Computed values

DFT-r2SCAN run on YIrAl5 (space group P4/mmm) finished: highest phonon energy = 50 meV
r2SCAN+rVV10 run on Cd2Zn2Te3Se (space group C2), at a temperature of 300 K finished: lattice thermal conductivity (a) = 4.4 W/(m K), lattice thermal conductivity (b) = 4.7 W/(m K), lattice thermal conductivity (c) = 4.7 W/(m K)
r2SCAN + SOC run on Mg4V2O9 (space group P-3c1), electron carriers (remark: The electrons are so heavy that they may hop rather than move in bands, which the calculation assumes) finished: Seebeck coefficient at 300 K (doping 1e+18 per cm³) = -769 μV/K, Seebeck coefficient at 300 K (doping 1e+19 per cm³) = -570 μV/K, Seebeck coefficient at 300 K (doping 1e+20 per cm³) = -372 μV/K, Seebeck coefficient at 300 K (doping 1e+21 per cm³) = -177 μV/K
HSE06 + SOC run on LuPdAs (space group P-62m) finished: undoped Seebeck coefficient (300 K) = -6 μV/K, undoped Seebeck coefficient (600 K) = -1 μV/K, undoped Seebeck coefficient (900 K) = 0 μV/K
r2SCAN+U and HSE06 run on FeTiTaO6 (space group P42nm) finished: largest shear thickness coupling k2 = 0.3 %, largest clamped film e31f = 0.48 C/m², largest harvesting figure = 0.45 GPa
DFT-r2SCAN run on NaAuF4 (space group I4/mcm), at a temperature of 300 K finished: frequency below which heat is carried in 100 nm grains (50%) = 48 cm-1, frequency below which heat is carried in 100 nm grains (90%) = 249 cm-1
HSE06 + SOC run on CaZn2As2 (space group P-3m1), electron carriers finished: Seebeck coefficient at 300 K (doping 1e+18 per cm³) = -502 μV/K, Seebeck coefficient at 300 K (doping 1e+19 per cm³) = -308 μV/K, Seebeck coefficient at 300 K (doping 1e+20 per cm³) = -138 μV/K, Seebeck coefficient at 300 K (doping 1e+21 per cm³) = -34 μV/K
r2SCAN+rVV10 run on BaSrMgAsP (space group Cmc21) finished: volume = 29.3 Å³ per atom
DFT-r2SCAN run on LiYSiO4 (space group Pnma) finished: calculated band gap = 5.56 eV
DFT-r2SCAN run on CdBeO2 (space group I-42d) finished: largest longitudinal e = 1.02 C/m², largest longitudinal d = 6.5 pC/N, largest shear d = 20.6 pC/N, size of hydrostatic d = 0.0 pC/N, largest longitudinal g = 59.3 mV m/N, largest thickness coupling k2 = 3.6 %
DFT-r2SCAN run on AgInTiS3 (space group Cmcm) (remark: has imaginary modes; may be too low, without LO-TO splitting) finished: highest phonon frequency = 374 cm-1
DFT-r2SCAN run on Mg2ScSbO6 (space group R3) (remark: signs depend on the cell's orientation) finished: piezoelectric strain coefficient (d11) = -0.4 pC/N, piezoelectric strain coefficient (d14) = 0.4 pC/N, piezoelectric strain coefficient (d15) = 1.9 pC/N, piezoelectric strain coefficient (d22) = 0.9 pC/N, piezoelectric strain coefficient (d31) = -0.9 pC/N, piezoelectric strain coefficient (d33) = 0.5 pC/N
DFT-r2SCAN run on RhRuF6 (space group R-3), at a temperature of 600 K finished: median free path (heat carriers) = 21 nm, median speed (heat carriers) = 3.5 km/s, median lifetime (heat carriers) = 5.6 ps
r2SCAN+rVV10 and r2SCAN run on Ba3SiS5 (space group Pnma) finished: strongest Raman line = 421 cm-1, strongest Raman line percent of area = 33, strongest Raman line efficiency = 280 ×10⁻⁹ per cm per sr, total Raman efficiency = 850 ×10⁻⁹ per cm per sr, mean electronic permittivity = 4.79
r2SCAN + SOC run on Ag2MgSiS4 (space group I-4), electron carriers finished: Seebeck coefficient at 900 K (doping 1e+18 per cm³) = -464 μV/K, Seebeck coefficient at 900 K (doping 1e+19 per cm³) = -270 μV/K, Seebeck coefficient at 900 K (doping 1e+20 per cm³) = -108 μV/K
r2SCAN+rVV10 run on Ba3YScS6 (space group R-3c), at a temperature of 600 K finished: lattice thermal conductivity within one 100 nm grain (a) = 0.82 W/(m K), lattice thermal conductivity within one 100 nm grain (b) = 0.82 W/(m K), lattice thermal conductivity within one 100 nm grain (c) = 1.4 W/(m K)
DFT-r2SCAN run on ordered In0.75Al0.25As (space group P-43m) finished: band gap's slope at 300 K (by thermal expansion) = -0.08 meV/K, band gap's zero point shift (by thermal expansion) = -22 meV, band gap's shift at 300 K (by thermal expansion) = -32 meV
DFT-r2SCAN run on Cs2KCo(CN)6 (space group P21/c) finished: mean longitudinal polar phonon = 15 meV
DFT-r2SCAN run on Cs2KRh(CN)6 (space group P21/c) finished: rms displacement at 298 K (Cs, a) = 0.214 Å, rms displacement at 298 K (Cs, b) = 0.190 Å, rms displacement at 298 K (Cs, c) = 0.233 Å, rms displacement at 298 K (K, a) = 0.179 Å, rms displacement at 298 K (K, b) = 0.163 Å, rms displacement at 298 K (K, c) = 0.176 Å
r2SCAN+U run on LiMoO2 (space group R-3m), at a temperature of 600 K finished: median free path (heat carriers) = 2.7 nm, median speed (heat carriers) = 3.4 km/s, median lifetime (heat carriers) = 0.79 ps
DFT-r2SCAN run on LaYZn2As2O2 (space group P4mm) (remark: signs depend on the cell's orientation) finished: ions' part of the Pockels coefficient (r33) = -1.40 pm/V, ions' part of the Pockels coefficient (r13) = 0.62 pm/V, ions' part of the Pockels coefficient (r51) = -0.27 pm/V
DFT-r2SCAN run on BaBiSbO6 (space group P-31c) finished: rms displacement along one axis at 0 K (Ba) = 0.040 Å, rms displacement along one axis at 0 K (Bi) = 0.029 Å, rms displacement along one axis at 0 K (Sb) = 0.032 Å, rms displacement along one axis at 0 K (O) = 0.059 Å
DFT-r2SCAN run on KPrO2 (space group R-3m), at a temperature of 300 K finished: frequency below which heat is carried (50%) = 77 cm-1, frequency below which heat is carried (90%) = 160 cm-1
r2SCAN + SOC run on SnS2 (space group R-3m), hole carriers finished: Seebeck coefficient at 600 K (doping 1e+18 per cm³) = 825 μV/K, Seebeck coefficient at 600 K (doping 1e+19 per cm³) = 627 μV/K, Seebeck coefficient at 600 K (doping 1e+20 per cm³) = 429 μV/K, Seebeck coefficient at 600 K (doping 1e+21 per cm³) = 232 μV/K